First-principles data

lithium niobate-type ZnGeO3, Re_Ge defect, 1 out of 8 by HISS (remark: doubtful) => calculated widest gap in the density of states around E_F 3.352 eV
Ag5F3Br2 (No. 12), V_Ag^{0} defect (4-fold site), 30-atom simulation cell by r2SCAN+D3(BJ) => calculated widest gap in the density of states around E_F 0.845 eV, calculated energy of the lowest unoccupied state relative to the highest occupied state 0.000 eV
BSi2P (No. 122) by r2SCAN+D3(BJ)-ATM => calculated widest gap in the density of states around E_F 0.531 eV, calculated energy of the lowest unoccupied state relative to the highest occupied state 0.531 eV
FeKFr2F6 (No. 225) by PBE0 => calculated widest gap in the density of states around E_F 5.962 eV, calculated energy of the lowest unoccupied state relative to the highest occupied state 5.962 eV, largest atomic spin magnetic moment 4.347 μ_B
RaB2SnO6 (No. 148), Pb_Sn defect, 1 out of 7 by r2SCAN+rVV10+SOC => calculated widest gap in the density of states around E_F 3.415 eV, calculated energy of the lowest unoccupied state relative to the highest occupied state 3.415 eV
ordered Y3Sc0.5Ga0.5N4 (No. 10), V_Y^{0} defect (site 3 of 4), 32-atom simulation cell by DD-RSH-CAM (remark: doubtful: the moment doesn't fit the electron count, so bands are partly filled on this k-mesh) => calculated widest gap in the density of states around E_F 0.743 eV, calculated energy of the lowest unoccupied state relative to the highest occupied state 0.000 eV, total magnetic moment per cell 1.75 μ_B, largest atomic spin magnetic moment 0.428 μ_B
Al3Ga3P2As4 (No. 25), Si_As defect (next to 1 Al and 3 Ga), doped with 6.25% silicon by DFT-HSE06 (remark: doubtful: the cell isn't fully relaxed) => calculated widest gap in the density of states around E_F 1.642 eV, calculated energy of the lowest unoccupied state relative to the highest occupied state 0.000 eV
ordered SnPtS0.5Se3.5 (No. 1) by evGW0@r2SCAN => calculated widest gap in the density of states around E_F 1.187 eV, calculated energy of the lowest unoccupied state relative to the highest occupied state 1.187 eV
ordered Ge0.6Si0.4 (No. 44) by PBE0-1/3 => calculated widest gap in the density of states around E_F 1.931 eV, calculated energy of the lowest unoccupied state relative to the highest occupied state 1.931 eV; vs experiment: Ge0.6Si0.4 (alloy, amorphous): optical gap = 1.41 eV (film, hydrogenated alloy)
In4Al3Sb7 (Cm) by TASK => calculated widest gap in the density of states around E_F 1.265 eV, calculated energy of the lowest unoccupied state relative to the highest occupied state 1.265 eV
ZnBaSe2 (No. 84) by DFT-HSE06 => calculated widest gap in the density of states around E_F 2.839 eV, calculated energy of the lowest unoccupied state relative to the highest occupied state 2.839 eV
KTiPSe5 (P-1), neutral K interstitial, 32-atom cell by DFT-HSE06 (remark: doubtful: two programs disagree under PBEsol) => calculated widest gap in the density of states around E_F 1.354 eV, total magnetic moment per cell 1 μ_B, largest atomic spin magnetic moment 0.497 μ_B
Bi2O2Se (No. 139), Te_Se defect, doped with 7.69% tellurium by HISS+SOC (remark: doubtful: the step to a band edge, which was taken from another method's bands, may not hold here) => calculated widest gap in the density of states around E_F 1.063 eV, calculated energy of the lowest unoccupied state relative to the highest occupied state 1.063 eV
NaCaLaF6 (P3), neutral F vacancy (next to 2 Ca, 8 F, 1 La and 1 Na), 27-atom cell by HISS => calculated widest gap in the density of states around E_F 7.543 eV, calculated energy of the lowest unoccupied state relative to the highest occupied state 1.717 eV, total magnetic moment per cell 1 μ_B, largest atomic spin magnetic moment 0.083 μ_B
cinnabar (HgS) (No. 154), Cr_Hg defect, 1 out of 12 by DFT-HSE06 => calculated widest gap in the density of states around E_F 1.589 eV, calculated energy of the lowest unoccupied state relative to the highest occupied state 1.589 eV, total magnetic moment per cell 4 μ_B, largest atomic spin magnetic moment 3.663 μ_B; vs experiment: undoped HgS (hexagonal, P3121): band gap = 2.0 eV (300 K)
Ge2SiN4 (No. 122), Al_Ge defect, doped with 12.5% aluminum by DFT-HSE06 => calculated widest gap in the density of states around E_F 3.810 eV, calculated energy of the lowest unoccupied state relative to the highest occupied state 0.000 eV, total magnetic moment per cell 1 μ_B, largest atomic spin magnetic moment 0.099 μ_B